Simulation summary

| Compound | Symmetry | System | Method | Remark | Result |
|---|---|---|---|---|---|
| gaseous MnMe(CO)4 | - | name: tetracarbonyl(methyl)manganese | binary-encounter-Bethe (BEB) theory on Hartree-Fock orbitals with an ωB97M-V threshold | not checked against measurements; Hartree-Fock's electronic state may differ from DFT's | Maxwellian-averaged ionization rate coefficient at an electron temperature of 2 eV 3.7e-16 m³/s; Maxwellian-averaged ionization rate coefficient at an electron temperature of 3 eV 2.5e-15 m³/s; Maxwellian-averaged ionization rate coefficient at an electron temperature of 5 eV 1.6e-14 m³/s; Maxwellian-averaged ionization rate coefficient at an electron temperature of 10 eV 8.9e-14 m³/s |
| Sn(OtBu)4 adsorbed on hydroxylated α-Al2O3(0001), with 15.3 bridging OH per nm² | - | coverage 0.73 per nm², intact | r2SCAN+rVV10 | - | net atoms-in-molecules (Bader) charge on the adsorbate 0.01 e; ΔE_vac on adsorption -0.01 eV |
| CsCl-type PbLi | - | (001) single crystal, in-plane transport perpendicular to [100], fully diffuse surface scattering (p = 0) | PBEsol + a Boltzmann size-effect model | not checked against measurements; its bulk resistivity comes from a calculation that missed its lab check; the phonons aren't converged; the lattice has imaginary phonons at 295 K in one or more functionals | thin-film resistivity at 295 K and 5 nm thickness 16.8 μΩ-cm; thin-film resistivity at 295 K and 10 nm thickness 14.7 μΩ-cm; thin-film resistivity at 295 K and 20 nm thickness 13.6 μΩ-cm |
| NiCaGe2 | #63 | r2SCAN-relaxed structure, c < a < b | HSE06 | - | ballistic-limit conductance per cross-sectional area, current crossing the (001) plane 0.629 ×10¹⁵ S/m²; ballistic-limit conductance per cross-sectional area, current crossing the (100) plane 0.524 ×10¹⁵ S/m²; ballistic-limit conductance per cross-sectional area, current crossing the (010) plane 0.430 ×10¹⁵ S/m²; ballistic-limit conductance per cross-sectional area, current crossing the (110) plane 0.529 ×10¹⁵ S/m²; ballistic-limit conductance per cross-sectional area, current crossing the (101) plane 0.573 ×10¹⁵ S/m²; ballistic-limit conductance per cross-sectional area, current crossing the (011) plane 0.624 ×10¹⁵ S/m² |
| Si-N bond breaking by HF(aq) in SiCN modeled as a Si(CH3)2(NH2)-NHSiH3 cluster | - | microsolvated by 3 extra waters, 1 mol/L etchant, associative route | r2SCAN-D4/SMD//B3LYP-D4 | this method missed its lab check; the change with temperature is unreliable; probably overstates the barrier, as another protonated group would leave first; ωB97M-V's Si-N barriers are far below those from measured etch rates | log10 of the per-bond transition state theory rate in s⁻¹ at 80 °C in 1 M etchant 6.0 |
| gas-phase dissociative ionization e⁻ + MeNH2 → CH2NH2⁺ + H + 2 e⁻ | - | parent molecule: methylamine | B2GP-PLYP-D3(BJ)//ωB97X-D3(BJ) | this method's mean absolute error is over its lab check's limit | thermochemical threshold at 0 K 10.08 eV |
| o-HfO2 (Pca2₁, polar) | - | (011) thin film under +3% biaxial strain | PBEsol | not checked against measurements | average clamped static dielectric constant 26.6; static dielectric constant perpendicular to the film plane at constant strain 25.8; average high-frequency dielectric constant ε∞ 5.11; εa at fixed strain (static, long axis) 22.1; ε22^S (static) 29.0; static relative permittivity εr along the polar c-axis at constant strain 28.6 |
| adsorbed Al atom (Al_ad) on free-standing monolayer 1T-HfSe2 | - | - | HSE06 | depends on the cell's size; not checked against measurements | zero-charge defect formation energy, bulk fcc aluminum reservoir 1.39 eV |
| dissociation step *CHCC → *CH + *C2 on the (321) facet of Mo | - | - | r2SCAN+rVV10//rev-vdW-DF2 | the same calculation in rev-vdW-DF2 missed its lab check | activation energy from the adsorbed reactant 0.80 eV |
| Si(100)-(2×1), with one H on each dimer atom | - | HfCl4 adsorbed on a full inhibitor layer of butylphosphonic acid (bound by BuPO3H2 + H* → PC4H10O3* + H2; 5.1 per nm²), 1.18 nm² cell, gas at 10 Pa | transition-state theory on rev-vdW-DF2//r2SCAN+rVV10 | not checked against measurements; with estimated vibrations | log10 θeq of the intact molecule at 250 °C, neglecting reactions -8.9 |
| anatase TiO2 | #141 | point defect Mn_Ti, lowest-energy configuration for each charge state | DD-r2SCAN | not checked against measurements | charge-state transition level (0/−) referenced to the VBM 2.60 eV; linear pressure coefficient of ε(0/-1) − E_VBM 33 meV/GPa; pressure derivative of the (0/-1) level depth below the conduction-band minimum -34 meV/GPa |
| AlNi | #221 | atomic site-swapping disorder, long-range atomic order 0.51, ordered limit 1, random limit 0 | PBEsol | a cell changed shape, which a film might not allow | N(EF) 0.44 states/(eV atom); excess energy per atom over the defect-free crystal 0.226 eV atom⁻¹ |
| Cl at the Σ5 (001) twist grain boundary in fcc Ir | - | one solute atom per 0.74 nm² | PBEsol | only its sign in r2SCAN was checked against measurements | free-surface minus interface segregation energy per solute atom (Rice-Wang, negative = embrittling), with the solute at its as-cleaved surface site -3.89 eV |
| non-crystalline In–Ga–Zn oxide with [In]:[Ga]:[Zn] = 2:1:3 | - | O atom (bonded to 1 Ga and 3 Zn; 2.73 Å from the defect) at interstitial H (charge -1; as H on metal; nearest metals Ga at 1.6 Å, Ga at 2.0 Å, Zn at 2.6 Å, Zn at 3.1 Å and In at 3.3 Å) | LAK on r2SCAN geometries | such values missed their lab check; a learned potential made the glass; usually not the lowest form at this charge | ¹⁷O NMR quadrupolar coupling parameter C_Q 2.19 MHz |
| amorphous ternary oxide containing gallium and zinc in a mole ratio of 1 to 5 | - | Zn atom (bonded to 4 O; 3.22 Å from the defect) at interstitial H (charge -1; as H on metal; nearest metals Zn at 1.6 Å, Zn at 1.8 Å, Zn at 2.6 Å, Ga at 2.9 Å and Zn at 3.2 Å) | LAK on r2SCAN geometries | such values missed their lab check; a learned potential made the glass; usually not the lowest form at this charge | zinc-67 quadrupolar coupling C_Q -19.4 MHz |
| gaseous SnMe2(iPr)⁺ | - | cation of: isopropyldimethyltin | ωB97M-V//ωB97X-D3(BJ) | - | 2S+1 (ground state) 1 |
| Si0.5Ge0.5(100)-(2×1) surface with one Cl on each dimer atom, after F has replaced 6.5 Cl per nm² | - | 1.23 nm² slab cell | RPBE//r2SCAN+rVV10 | a rebuilt layer, which a real surface needn't reach; one random arrangement of the alloy; r2SCAN+rVV10 missed its lab check on level shifts | ΔV_vac relative to the unmodified surface, referenced to the bulk-like potential in the slab interior -0.52 eV |
| single gas-phase pair of neutral H and Co atoms | - | lowest state found, classical two-body scattering using the repulsive portion of V(R), COM collision energy | scalar-relativistic MP2 | not checked against measurements; less sure, as one determinant describes the pair poorly | σm at 100 eV 0.724 Å²; σm at 300 eV 0.344 Å²; σm at 1000 eV 0.122 Å²; σm at 3000 eV 0.0357 Å² |
| gaseous BrF2⁺ | - | singlet, cation of: bromine difluoride | ωB97X-D3(BJ) | - | zero-point energy 0.117 eV |
| TiN(100) + 22.4 F/nm² (adsorbed on the bare surface) | - | removal of one surface atom as TiF(g), 0.71 nm² slab cell | r2SCAN+rVV10 | not checked against measurements; a rebuilt layer, which a real surface needn't reach; an upper bound; the slab may be too thin | lowest removal energy found among the sites, with any ligands supplied by the surface 8.35 eV |
| COS(ads) on clean Co(0001) | - | not dissociated, surface concentration 1.19E14 cm-2 | r2SCAN+rVV10 | at best metastable, as a reacted form is lower in r2SCAN+rVV10 | energy cost of deforming the surface to its adsorbed geometry 0.07 eV; adsorbate distortion energy 0.02 eV; interaction energy of adsorbate and substrate frozen in their adsorbed geometries -0.60 eV; nonlocal dispersion contribution to the adsorption energy -0.26 eV; change in zero-point energy upon adsorption 0.00 eV; highest harmonic wavenumber of the adsorbate 2071 cm-1 |
| amorphous InGaZnO4 of low density (5.24 g/cm³) | - | Ga atom (bonded to 4 O; 3.79 Å from the defect) at an O vacancy (charge 0; the missing O was bonded to 1 In, 1 Ga and 1 Zn; nearest metals Ga at 1.4 Å, Zn at 1.8 Å, In at 2.2 Å, Zn at 3.0 Å and In at 3.5 Å) | HSE06 on r2SCAN geometries | such values missed their lab check; a learned potential made the glass | ⁷¹Ga quadrupolar coupling constant C_Q 13.3 MHz |
| amorphous Si3N4 with 4.3 NH2 and 4.3 NH per nm², carrying the product of N-H* + MoO2Br2 → N-MoO2Br* + HBr | - | reaction MoO2Br* + H2 → MoHOBr(OH)*, 1.16 nm² cell | r2SCAN+rVV10 | one patch of a glass that a learned potential made; the precursor's own reaction is doubtful; the slab has a lower form | qB(reacting Mo, TS) from Bader charge analysis 2.46 e; qB(reacting O, TS) from Bader charge analysis -0.94 e |
| gas-phase reaction e + GeCl3(NSi2H6) → NSi2H6⁺ + GeCl3⁻ + e (ion-pair formation, rearranged cation) | - | - | B2GP-PLYP-D3(BJ)//ωB97X-D3(BJ) | not checked against measurements | thermochemical threshold at 0 K 5.87 eV |
| SiH3I on the Si-terminated PtSi(011) surface (axes b < a < c) | - | - | rev-vdW-DF2 | - | change in zero-point energy upon adsorption 0.01 eV; net QTAIM charge on the adsorbate 0.13 e; work function change upon adsorption at one adsorbate per 1.58 nm² -0.49 eV; highest harmonic vibrational frequency of the adsorbate 2212 cm-1 |
| F at an interstitial site in amorphous In-Ga oxide (In:Ga = 1:2 at. ratio) | - | fluoride site in the -1 state, F–cation distances 1.99 Å (Ga), 2.17 Å (In), 2.26 Å (In), EF at the CB edge, vs. ½F2 | r2SCAN | a learned potential made the glass; not checked against measurements; one site in one model | formation energy in charge state -1 -3.06 eV |
| non-crystalline Ta2O5 with 4.7 surface OH groups per square nanometer | - | reaction HfCp2Cl2 → Hf(C5H5)2Cl* + Cl* (HfCp2Cl2 = dichlorobis(cyclopentadienyl)hafnium), in-plane cell area 1.27 nm² | ωB97M-V//r2SCAN+rVV10 | r2SCAN+rVV10 missed its lab check on barriers; one patch of a glass that a learned potential made; the slab has a lower form | activation barrier from the adsorbed state 0.49 eV; transition-state energy referenced to the reactants at infinite separation -1.11 eV |
| single gas-phase pair of neutral He and Xe atoms | - | lowest state found, positive when the dipole vector (− to +) points toward Xe | scalar-relativistic r2SCAN | - | dipole moment at a separation of 2.4 Å -0.36 D; dipole moment at a separation of 2.6 Å -0.23 D; dipole moment at a separation of 2.8 Å -0.15 D; dipole moment at a separation of 3 Å -0.09 D; dipole moment at a separation of 3.25 Å -0.05 D |
| dissociation of Ni(CO)4* into Ni(CO)3* and CO* on the Ni/Si-terminated NiSi(111) surface precovered with 5.2 Si atoms per nm² | - | slab cell with a surface area of 1.16 nm² | rev-vdW-DF2 | this method missed its lab check on clean surfaces' barriers; the barrier may be far too high, as the top wasn't joined to the reactant; no saddle, as the path falls straight to the products | peak energy of the proposed pathway relative to the adsorbed products at infinite separation 1.20 eV; energy of the highest point on the proposed path relative to the gas-phase reactant -0.18 eV |
| non-crystalline SiO2 with 4.1 surface OH groups per square nanometer | - | reaction [C6H4N3]* + HfCp(NMe2)3 → NMe2* + [C6H4N3]Hf(C5H5)(NMe2)2 (HfCp(NMe2)3 = (cyclopentadienyl)tris(dimethylamido)hafnium) at a full inhibitor layer of benzotriazole (bound by benzotriazole + OH* → C6H4N3* + H2O; 2.1 per nm²), in-plane cell area 1.45 nm² | r2SCAN+rVV10 | an unconfirmed saddle; one patch of a glass that a learned potential made; the slab has a lower form | shorter forming-or-breaking Hf-N distance at the TS 2.20 angstrom; d_long(Hf-N) of the reacting pairs at the TS 3.51 angstrom; shorter forming-or-breaking N-Si distance at the TS 1.81 angstrom; d_long(N-Si) of the reacting pairs at the TS 2.66 angstrom |
| ferroelectric NbLiO3 | #161 | point defect Ce_Li | HSE06 | not checked against measurements | zero-phonon energy for hole capture at a centre of charge +2 2.95 eV; relaxation energy E_rel (hole capture, initial charge +2) 1.11 eV; mean phonon energy of the q → q + 1 hole-capture transition with q = +2 70 meV; HR factor S, lower limit (h⁺ capture, charge state +2) 15.9; classical NMP hole-capture barrier (initial charge state +2) 0.77 eV; vertical emission energy for radiative hole capture by the +2 state 1.85 eV |
| Si (Fd-3m) substitutionally doped with 1.5×10²¹ cm⁻³ Al (3.12 at.%) | - | neutral dopants in a periodic supercell, undoped r2SCAN lattice parameters, without SOC | LAK on r2SCAN geometries | not checked against measurements | hole–dopant scattering potential (rms matrix element × cell volume) for states 0.82 Å⁻¹ apart and 0.32 eV from the band edge 110 eV Å³ |